Simulation summary

| Formula | System | Method | Remark | Shift in the average binding-energy separation (O 1s minus In 3d) with respect to crystalline In2O3 [eV] | Δ[EB(O 1s) − EB(Ga 2p)] (mean binding energies, relative to crystalline β-Ga2O3) [eV] |
|---|---|---|---|---|---|
| amorphous In-Ga-O with In:Ga = 1:2 | quenched, defect-free, sample ID 8 | r²SCAN ΔSCF | such values missed their lab check; a learned potential made the glass | 0.21 | -0.13 |